{"compound": "monoclinic MnPdRuO₆", "space_group": "C2/c", "method": "r²SCAN+U", "shear modulus [GPa]": 79.5, "Young's modulus of elasticity [GPa]": 205, "lateral contraction ratio ν": 0.29, "calculated density [g/cm³]": 6.28, "bulk modulus [GPa]": 147, "universal elastic anisotropy index": 0.94}
{"compound": "tetragonal SrCe₂PN₅", "space_group": "I4/mcm", "method": "r2SCAN", "shear modulus [GPa]": 86.7, "Young's modulus of elasticity [GPa]": 220, "lateral contraction ratio ν": 0.27, "calculated density [g/cm³]": 6.47, "bulk modulus [GPa]": 157, "universal elastic anisotropy index": 0.26}
{"compound": "Sr2MgIn", "space_group": "Cmcm", "method": "r2SCAN", "shear modulus [GPa]": 17.4, "Young's modulus of elasticity [GPa]": 43.1, "lateral contraction ratio ν": 0.24, "calculated density [g/cm³]": 3.75, "bulk modulus [GPa]": 27.2, "universal elastic anisotropy index": 0.95}
{"compound": "Hf4C2SbTe", "space_group": "P-6m2", "method": "r2SCAN", "shear modulus [GPa]": 85.6, "Young's modulus of elasticity [GPa]": 216, "lateral contraction ratio ν": 0.26, "calculated density [g/cm³]": 11.7, "bulk modulus [GPa]": 153, "universal elastic anisotropy index": 0.44}
{"compound": "Y2Rh5Ga2Sb", "space_group": "P4/mbm", "method": "r2SCAN", "shear modulus [GPa]": 60.5, "Young's modulus of elasticity [GPa]": 161, "lateral contraction ratio ν": 0.33, "calculated density [g/cm³]": 9.29, "bulk modulus [GPa]": 155, "universal elastic anisotropy index": 0.11}
{"compound": "cubic ordered MgSe₀.₇₅S₀.₂₅", "space_group": "Pm3̄m", "method": "r2SCAN", "shear modulus [GPa]": 48.8, "Young's modulus of elasticity [GPa]": 118, "lateral contraction ratio ν": 0.21, "calculated density [g/cm³]": 3.84, "bulk modulus [GPa]": 69.1, "universal elastic anisotropy index": 0.02}
{"compound": "monoclinic La₃PtGa₃", "space_group": "C2/m", "method": "r2SCAN", "shear modulus [GPa]": 15.2, "Young's modulus of elasticity [GPa]": 42.1, "lateral contraction ratio ν": 0.38, "calculated density [g/cm³]": 7.65, "bulk modulus [GPa]": 59.6, "universal elastic anisotropy index": 2.5}
{"compound": "rhombohedral Y₈BiSb₃Te₄", "space_group": "R3̄m", "method": "r²SCAN+rVV10", "shear modulus [GPa]": 38.3, "Young's modulus of elasticity [GPa]": 96.1, "lateral contraction ratio ν": 0.25, "calculated density [g/cm³]": 6.33, "bulk modulus [GPa]": 65.4, "universal elastic anisotropy index": 1.6}
{"compound": "Y3Mg3CuAgGa", "space_group": "P-6", "method": "r2SCAN", "shear modulus [GPa]": 30.2, "Young's modulus of elasticity [GPa]": 78.2, "lateral contraction ratio ν": 0.29, "calculated density [g/cm³]": 4.77, "bulk modulus [GPa]": 63.2, "universal elastic anisotropy index": 0.83}
{"compound": "hexagonal Ti₂Sn", "space_group": "P6₃/mmc", "method": "r2SCAN", "shear modulus [GPa]": 67.0, "Young's modulus of elasticity [GPa]": 170, "lateral contraction ratio ν": 0.27, "calculated density [g/cm³]": 6.52, "bulk modulus [GPa]": 122, "universal elastic anisotropy index": 0.36}
{"compound": "orthorhombic MgAu₆In", "space_group": "Amm2", "method": "r2SCAN", "shear modulus [GPa]": 21.5, "Young's modulus of elasticity [GPa]": 61.2, "lateral contraction ratio ν": 0.42, "calculated density [g/cm³]": 15.4, "bulk modulus [GPa]": 129, "universal elastic anisotropy index": 0.21}
{"compound": "cubic Sc₃ZrN₃", "space_group": "I4̄3m", "method": "r2SCAN", "shear modulus [GPa]": 115, "Young's modulus of elasticity [GPa]": 279, "lateral contraction ratio ν": 0.22, "calculated density [g/cm³]": 4.76, "bulk modulus [GPa]": 165, "universal elastic anisotropy index": 0.11}
{"compound": "triclinic Pd₂Cu₂Au₅", "space_group": "P1̄", "method": "r2SCAN", "shear modulus [GPa]": 36.1, "Young's modulus of elasticity [GPa]": 101, "lateral contraction ratio ν": 0.40, "calculated density [g/cm³]": 15.6, "bulk modulus [GPa]": 161, "universal elastic anisotropy index": 1.0}
{"compound": "orthorhombic Sr₃O₂(AsO₄)", "space_group": "Cmc2₁", "method": "r2SCAN", "shear modulus [GPa]": 27.8, "Young's modulus of elasticity [GPa]": 72.6, "lateral contraction ratio ν": 0.30, "calculated density [g/cm³]": 4.32, "bulk modulus [GPa]": 60.8, "universal elastic anisotropy index": 0.54}
{"compound": "monoclinic La₂Ir₂Al", "space_group": "C2/c", "method": "r2SCAN", "shear modulus [GPa]": 26.4, "Young's modulus of elasticity [GPa]": 73.1, "lateral contraction ratio ν": 0.38, "calculated density [g/cm³]": 10.2, "bulk modulus [GPa]": 105, "universal elastic anisotropy index": 0.20}
{"compound": "tetragonal SrCo₂B₂", "space_group": "I4/mmm", "method": "r2SCAN", "shear modulus [GPa]": 75.3, "Young's modulus of elasticity [GPa]": 184, "lateral contraction ratio ν": 0.22, "calculated density [g/cm³]": 5.53, "bulk modulus [GPa]": 105, "universal elastic anisotropy index": 1.1}
{"compound": "CuTa4S8", "space_group": "F-43m", "method": "r2SCAN", "shear modulus [GPa]": 40.5, "Young's modulus of elasticity [GPa]": 106, "lateral contraction ratio ν": 0.31, "calculated density [g/cm³]": 7.11, "bulk modulus [GPa]": 95.7, "universal elastic anisotropy index": 0.41}
{"compound": "tetragonal Mn₃Ni₉Ga₄", "space_group": "P4/mmm", "method": "r2SCAN", "shear modulus [GPa]": 69.3, "Young's modulus of elasticity [GPa]": 184, "lateral contraction ratio ν": 0.32, "calculated density [g/cm³]": 8.58, "bulk modulus [GPa]": 174, "universal elastic anisotropy index": 3.5}
{"compound": "tetragonal FeCo₃", "space_group": "I4/mmm", "method": "r2SCAN", "shear modulus [GPa]": 64.0, "Young's modulus of elasticity [GPa]": 174, "lateral contraction ratio ν": 0.36, "calculated density [g/cm³]": 8.74, "bulk modulus [GPa]": 203, "universal elastic anisotropy index": 5.7}
{"compound": "tetragonal CaRh₄As₃", "space_group": "P4/mmm", "method": "r2SCAN", "shear modulus [GPa]": 60.4, "Young's modulus of elasticity [GPa]": 157, "lateral contraction ratio ν": 0.30, "calculated density [g/cm³]": 8.32, "bulk modulus [GPa]": 130, "universal elastic anisotropy index": 0.34}
{"compound": "tetragonal Ti₄NiIr", "space_group": "P4/mmm", "method": "r2SCAN", "shear modulus [GPa]": 81.3, "Young's modulus of elasticity [GPa]": 210, "lateral contraction ratio ν": 0.29, "calculated density [g/cm³]": 8.23, "bulk modulus [GPa]": 170, "universal elastic anisotropy index": 0.29}
{"compound": "Ba4GaSn", "space_group": "P-1", "method": "r2SCAN", "shear modulus [GPa]": 9.2, "Young's modulus of elasticity [GPa]": 23.3, "lateral contraction ratio ν": 0.27, "calculated density [g/cm³]": 4.51, "bulk modulus [GPa]": 16.0, "universal elastic anisotropy index": 0.96}
{"compound": "tetragonal Co₄ZnAl₅", "space_group": "P4/mmm", "method": "r2SCAN", "shear modulus [GPa]": 97.3, "Young's modulus of elasticity [GPa]": 241, "lateral contraction ratio ν": 0.24, "calculated density [g/cm³]": 6.01, "bulk modulus [GPa]": 153, "universal elastic anisotropy index": 0.75}
{"compound": "tetragonal Nb₂Ni₉Al", "space_group": "P4/mmm", "method": "r2SCAN", "shear modulus [GPa]": 90.7, "Young's modulus of elasticity [GPa]": 239, "lateral contraction ratio ν": 0.32, "calculated density [g/cm³]": 8.76, "bulk modulus [GPa]": 219, "universal elastic anisotropy index": 0.50}